Simulation summary

polar orthorhombic (Pca21) ZrO2 with Sn on 6.25% of the cation sites and uncompensated vacancies on 3.12% of the O sites, stress-free, one quasi-random Zr30Sn2O62 cell, single domain, axis 1 the long one and 3 along the polarization as counted from fluorite by r2SCAN (remark: not checked against measurements) -> elastic constant C11 313 GPa, elastic constant C22 341 GPa, elastic constant C33 346 GPa, elastic constant C23 115 GPa, elastic constant C13 88 GPa, elastic constant C12 110 GPa
polar orthorhombic (Pca21) Hf0.5Zr0.5O2 with Ca on 3.12% of the cation sites and compensating vacancies on 1.56% of the O sites, (001) film at +1% biaxial strain, one quasi-random Zr16Hf15CaO63 cell, single domain, axis 1 the long one and 3 along the polarization as counted from fluorite by PBEsol (remark: not checked against measurements) -> elastic constant C11 320 GPa, elastic constant C22 363 GPa, elastic constant C33 354 GPa, elastic constant C23 117 GPa, elastic constant C13 101 GPa, elastic constant C12 118 GPa
polar Pca2₁ phase of Hf<sub>0.5</sub>Zr<sub>0.5</sub>O<sub>2</sub> with 6.25 cat.% Sr and compensating vacancies on 3.12% of O sites, at zero stress, single quasirandom Hf<sub>15</sub>Zr<sub>15</sub>Sr<sub>2</sub>O<sub>62</sub> supercell without domain walls, tensor axes: 1 long axis, 3 along P (P = 0 in fluorite) by HSE06 (remark: not checked against measurements) -> elastic constant C11 331 GPa, elastic constant C22 358 GPa, elastic constant C33 366 GPa, elastic constant C23 117 GPa, elastic constant C13 101 GPa, elastic constant C12 127 GPa
yttrium-doped wurtzite Al<sub>0.83</sub>Sc<sub>0.17</sub>N (2.08% of cation sites), zero pressure, one Al<sub>39</sub>Sc<sub>8</sub>YN<sub>48</sub> SQS, single-domain state by r2SCAN+rVV10 (remark: not checked against measurements) -> elastic constant C11 341 GPa, elastic constant C12 145 GPa, elastic constant C13 126 GPa, elastic constant C33 280 GPa, elastic constant C44 104 GPa
wurtzite ZnO with Li on 8.33% of the cation sites and In on 8.33% of the cation sites, stress-free, one quasi-random Zn40Li4In4O48 cell, single domain by r2SCAN (remark: not checked against measurements) -> elastic constant C11 187 GPa, elastic constant C12 113 GPa, elastic constant C13 94 GPa, elastic constant C33 166 GPa, elastic constant C44 36 GPa
polar Pca2₁ phase of HfO<sub>2</sub> with 12.5 cat.% Bi and compensating vacancies on 3.12% of O sites, at zero stress, single quasirandom Hf<sub>28</sub>Bi<sub>4</sub>O<sub>62</sub> supercell without domain walls, tensor axes: 1 long axis, 3 along P (P = 0 in fluorite) by r2SCAN+rVV10 (remark: not checked against measurements) -> elastic constant C11 302 GPa, elastic constant C22 339 GPa, elastic constant C33 339 GPa, elastic constant C23 120 GPa, elastic constant C13 95 GPa, elastic constant C12 127 GPa
wurtzite AlN with Zn on 12.5% of the cation sites and Si on 12.5% of the cation sites, stress-free, one quasi-random Al36Zn6Si6N48 cell, single domain by PBEsol (remark: not checked against measurements) -> elastic constant C11 362 GPa, elastic constant C12 134 GPa, elastic constant C13 106 GPa, elastic constant C33 356 GPa, elastic constant C44 102 GPa
Pca2₁ HfO<sub>2</sub> with Y on 6.25% and Ta on 6.25% of the cation sites, at zero stress, single quasirandom Hf<sub>28</sub>Y<sub>2</sub>Ta<sub>2</sub>O<sub>64</sub> supercell without domain walls, tensor axes: 1 long axis, 3 along P (P = 0 in fluorite) by r2SCAN+rVV10 (remark: not checked against measurements) -> elastic constant C11 397 GPa, elastic constant C22 410 GPa, elastic constant C33 396 GPa, elastic constant C23 133 GPa, elastic constant C13 117 GPa, elastic constant C12 154 GPa
beryllium-doped wurtzite ZnO (4.17% of cation sites), zero pressure, one Zn<sub>46</sub>Be<sub>2</sub>O<sub>48</sub> SQS, single-domain state by r2SCAN (remark: not checked against measurements) -> elastic constant C11 214 GPa, elastic constant C12 128 GPa, elastic constant C13 113 GPa, elastic constant C33 228 GPa, elastic constant C44 40 GPa
wurtzite AlN with Lu on 16.7% of the cation sites, (0001) film at +2% biaxial strain, one quasi-random Al40Lu8N48 cell, single domain by r2SCAN (remark: not checked against measurements) -> elastic constant C11 308 GPa, elastic constant C12 118 GPa, elastic constant C13 114 GPa, elastic constant C33 249 GPa, elastic constant C44 114 GPa
Sc-substituted wurtzite GaN (33.3% of all cation sites) with neighboring c-plane cation layers filled one by one, Ga<sub>32</sub>Sc<sub>16</sub>N<sub>48</sub> supercell, cell relaxed to zero stress, no domain walls by PBEsol (remark: not checked against measurements) -> elastic constant C11 280 GPa, elastic constant C12 119 GPa, elastic constant C13 111 GPa, elastic constant C33 274 GPa, elastic constant C44 55 GPa
wurtzite Al0.75Sc0.25N with Zn on 8.33% of the cation sites and Zr on 8.33% of the cation sites, stress-free, one quasi-random Al28Sc12Zr4Zn4N48 cell, single domain by PBEsol (remark: not checked against measurements) -> elastic constant C11 281 GPa, elastic constant C12 145 GPa, elastic constant C13 131 GPa, elastic constant C33 181 GPa, elastic constant C44 88 GPa